DFT results

compound  case  functional  remark  result
bare Mo(110)  ordered monolayer of the phosphonic acid C11H25O4P (R-PO(OH)2 → RPO3H* + ½ H2, R = 11-hydroxyundecyl), 4.77 molecules per nm², 1 per cell  rev-vdW-DF2  this kind of calculation missed its lab check; such changes were mostly too negative  work function change upon coating -2.33 eV
bare α-Al2O3(0001)  ordered monolayer of the amine C18H39N (R-NH2 → RNH2*, R = octadecyl), 2.56 molecules per nm², 1 per cell  optB88-vdW on rev-vdW-DF2 geometries  this kind of calculation missed its lab check; such changes were mostly too negative  change in work function after coating, taken as the vacuum-level step with band bending neglected -1.74 eV
(111)-oriented silicon passivated with one hydrogen atom on each topmost atom  ordered monolayer of the alkene C10H20 (Si-H* + R-CH=CH2 → Si-CH2CH2R*, R = octyl), packing density 3.91 molecules/nm², 2 per supercell  r2SCAN+rVV10 on rev-vdW-DF2 geometries  this kind of calculation missed its lab check; such changes were mostly too negative  change in work function after coating, taken as the vacuum-level step with band bending neglected -0.73 eV
bare anatase TiO2(101)  ordered monolayer of the thiol C10H5F17S (R-SH → RS* + H*, R = 1H,1H,2H,2H-perfluorodecyl, H* on a surface anion), 2.58 molecules per nm², 1 per cell  r2SCAN+rVV10 on rev-vdW-DF2 geometries  this kind of calculation missed its lab check; such changes were mostly too negative; protons moved, so the layer isn't quite the equation's product  change in work function after coating, taken as the vacuum-level step with band bending neglected -0.64 eV
Ru(0001) (clean surface)  ordered monolayer of the thiol C8H18S (R-SH → RS* + ½ H2, R = octyl), packing density 5.29 molecules/nm², 1 per supercell  rev-vdW-DF2  this kind of calculation missed its lab check; such changes were mostly too negative  work function change upon coating -2.46 eV
clean monoclinic HfO2(-111)  ordered monolayer of the alcohol C18H38O (R-OH → RO* + H*, R = octadecyl, H* on a surface anion), packing density 4.58 molecules/nm², 2 per supercell  rev-vdW-DF2  this kind of calculation missed its lab check; such changes were mostly too negative; protons moved, so the layer isn't quite the equation's product  change in work function after coating, taken as the vacuum-level step with band bending neglected -1.83 eV
bare Cu(111)  ordered monolayer of the thiol C11H24S (R-SH → RS* + ½ H2, R = undecyl), 5.21 molecules per nm², 2 per cell  r2SCAN+rVV10 on rev-vdW-DF2 geometries  this kind of calculation missed its lab check; without the metal adatoms that real thiolates bind; such changes were mostly too negative  work function change upon coating -1.50 eV
W(110) (clean surface)  ordered monolayer of the alcohol C18H38O (R-OH → RO* + ½ H2, R = octadecyl), packing density 4.72 molecules/nm², 1 per supercell  optB88-vdW on rev-vdW-DF2 geometries  this kind of calculation missed its lab check; such changes were mostly too negative; noisy by about 0.05 eV  work function change upon coating -2.36 eV